Crystal	Symmetry	System	Theory	Remark	Result
In adatom on freestanding pristine 1H-WSe2 monolayer, biaxially stretched by 6%	-	-	r2SCAN+rVV10	this method missed its lab check	adsorption energy at the most stable site, relative to the isolated atom (positive = bound) 1.68 eV; transition-state energy relative to the isolated atom, for passage through the sheet 1.11 eV; energy at the most stable site relative to bulk In 0.96 eV; E_f of the penetration transition state (μ_In = bulk In) 3.76 eV
HfSiO4	I4_1/amd	nitrogen-on-oxygen substitution, net spin 1 μB at charge +2 and 0 μB at charge +1, in a metastable form at charge +2	r²SCAN	one charge is never the lowest (negative U); the same atoms are lower as another defect; the spin is unsure; this method missed its lab check	charge-state transition level (+1/+2) referenced to the VBM 0.19 eV; charge-state transition level (+1/+2) under the CBM 5.81 eV
dissociation of adsorbed SiH3CH3 into adsorbed CH3 and SiH3 on the Si-terminated (112) surface of tetragonal WSi2 carrying 8.0 Cl atoms per nm²	-	1.24 nm² cell	RPBE//rev-vdW-DF2	the surface itself rearranges; the layer rearranges into a lower form than its reference; the layer has a lower arrangement that the search missed; counts from the reactant's rearranged layer; the top may be too high, as its layer is in a higher form than the reactant's; may include a further rebuilding of the surface; only an estimate, as no saddle converged; the reactant is unbound in this method, so this means little	E_a from the adsorbed reactant 4.24 eV
monolayer of SnS-type Si2SSe whose upper sublayer holds Si and S and whose lower sublayer holds Si and Se	-	relaxed from a polar start	r2SCAN+rVV10	not checked against measurements; the polarization's branch is taken from another method; another form is lower than the polar one	2D in-plane polarization P_in 621 pC/m; cation effective charge over the full polar displacement 4.0 e
Ag_Al substitution at the Σ3 (111)[1-10] STGB in CsCl-type RuAl	-	6.49 solute atoms per nm²	r²SCAN	-	nearest-neighbor Ag-Ru distance (shortest) 2.72 Å; nearest-neighbor Ag-Al distance (shortest) 3.17 Å; Bader charge q_B of the Ag impurity -0.07 e; dilation normal to the GB plane relative to the clean GB 0.18 Å
gaseous BiPh2	-	name: diphenylbismuth	binary-encounter-Bethe (BEB) theory on G0W0 levels//ωB97X-D3(BJ)	this method missed its lab check	total electron-impact ionization cross section at the peak 34.0 Å²
GaN	-	pair made of a germanium-on-gallium substitution and a manganese-on-gallium substitution, charge +1, spin 2, about C1 symmetry, nucleus: Ga with 4 N at 1.94 to 1.95 Å, 3.16 Å from the atom with the most spin	r2SCAN on HSE06 geometries	the isotropic part lacks core polarization; in a test radical the isotropic part was over 25% off the all-electron value	A_iso(⁶⁹Ga) 18.2 MHz; anisotropic part (A∥ − a_iso)/2 of the ⁶⁹Ga hyperfine interaction 1.09 MHz
CH2CCHN* → CH2CCN* + H*, Al/Cu-terminated θ-CuAl2(101)	-	-	rev-vdW-DF2	this method missed its lab check; the surface itself rearranges	E_a from the adsorbed reactant 1.39 eV
Bi_i in amorphous Zr41Si11N48	-	relaxed from the largest voids, mean over sites	RPBE on r2SCAN geometries	not checked against measurements; a learned potential made the glass	solution energy referenced to bulk Bi 1.76 eV
m-HfO2	-	pair made of a lutetium-on-hafnium substitution and copper at an interstitial site, in its lowest form at each charge	DD-r2SCAN	not checked against measurements	charge-state transition level (+1/+2) referenced to the VBM 1.17 eV; pressure coefficient of the energy separation from the VBM up to the (+2/+1) level 0 meV/GPa; ∂(E_CBM − ε(+2/+1))/∂P 8 meV/GPa
GaAlAs2 (P-4m2) doped with cadmium to 6.8×10²⁰ cm⁻³ (6.25% of the aluminum sites)	-	ordered alloy, periodic array of neutral dopants, at the undoped r2SCAN lattice, no spin-orbit coupling	r²SCAN	not checked against measurements	Fermi level position below the valence band maximum 0.164 eV; ε_c − ε_F 1.531 eV
bare Al(111)	-	ordered monolayer of the thiol C11H22S (R-SH → RS* + ½ H2, R = undec-10-enyl), 4.15 molecules per nm², 2 per cell	r2SCAN+rVV10 on rev-vdW-DF2 geometries	not checked against measurements	bare-surface work function Φ_0 4.15 eV
HfZrO4	Pc	N on O's site next to N on O's site, polar orthorhombic phase, Hf and Zr in alternate (001) planes, charge -1, spin 1/2, on the O site with 2 Hf and 1 Zr at a mean 2.11 Å and the O site with 2 Hf and 2 Zr at a mean 2.19 Å, about C1 symmetry, nucleus: O with 2 Zr at 2.14 to 2.26 Å and 2 Hf at 2.15 to 2.25 Å, 2.79 Å from the atom with the most spin	HSE06	this charge is never the stable one	¹⁷O A_iso -11.2 MHz; ¹⁷O dipolar hyperfine coupling T (A∥ = a_iso + 2T) -4.20 MHz; ¹⁷O NQCC -1.52 MHz; quadrupolar asymmetry parameter η_Q 0.27; integrated spin magnetization in the atom's Voronoi volume 0.025 electrons; s-orbital spin population in the atom's PAW sphere 0.001 electrons
amorphous mixed oxide of indium, gallium and zinc in the atomic proportions 5:1:6	-	Ga atom (bonded to 5 O; 3.13 Å from the defect) at interstitial H (charge -1; as H on metal; nearest metals In at 1.8 Å, In at 1.9 Å, In at 2.8 Å, Ga at 3.1 Å and In at 3.5 Å)	LAK on r2SCAN geometries	such values missed their lab check; a learned potential made the glass; usually not the lowest form at this charge; includes a lasting rearrangement of the glass	⁷¹Ga quadrupole coupling constant (C_Q) -8.9 MHz
clean Cu(111)	-	surface Cu atom (bonded to 9 Cu, and to C of the adsorbate; level with the adsorbate-free surface's top heavy atom) beside the adsorbed product of the step C5H5* → C5H4* + H* (earlier: Cp is adsorbed alone), coverage 1.14 per nm²	r2SCAN on r2SCAN+rVV10 geometries	the product may have lower forms	ground-state Bader charge of Cu 0.14 e; final-state partial charge on Cu from Bader analysis, including the charge of the core hole 0.63 e
amorphous ternary oxide containing gallium and zinc in a mole ratio of 2 to 1	-	O atom (neighbours Zn at 1.88 Å (which has 4 O), Zn at 1.91 Å (4 O), Zn at 1.95 Å (5 O); 2.32 Å from the defect) at an O vacancy (charge 0; the missing O was bonded to 2 Ga and 2 Zn; nearest metals Ga at 1.4 Å, Ga at 1.6 Å, Zn at 2.1 Å, Zn at 2.6 Å and Ga at 3.4 Å), 1 eV broadening, energy scale calibrated to ZnO's measured peak	LAK with a full core hole on r2SCAN geometries	not checked against measurements; a learned potential made the glass	O K-edge XANES peak height (absolute cross section, peak 1 of 4) 0.95 Mb; O K-edge absorption cross section at the 2nd of 4 peaks 0.53 Mb; σ_peak (O K-edge XAS, peak 3 of 4) 0.49 Mb; O K-edge NEXAFS peak height (absolute cross section, 4th of 4 peaks) 0.49 Mb